Calculated properties

At the DFT-PBEsol level, Sn$_2$SiGeO$_8$ [Pmmm] shows an electron band mass of 0.22 m0. According to PBEsol+U, Zr$_2$BiNaO$_6$ [C2/m] has an electron band mass of 1.53 m0. At the DFT-PBE level, K4Na4Si3GeAs8 [C2] (remark: doubtful) shows an electron band mass of 0.92 m0. At the rev-vdW-DF2 level, AlInSc$_2$N$_4$ [Pmm2] shows an electron band mass of 0.54 m0. At the DFT-PBE level, ZrHfSiGeO$_8$ [I$\bar{4}$] shows an electron band mass of 1.52 m0. According to DFT-PBE, TeSe$_5$ [C2] has an electron band mass of 0.18 m0. According to r2SCAN+D3(BJ)-ATM, In$_4$P$_2$AsSb [Pmm2] (remark: doubtful: the gap is so narrow that the bands may be inverted) has an electron band mass of 0.03 m0. At the DFT-r2SCAN level, Fe2TaVO8 [Amm2] shows an electron band mass of 1.79 m0.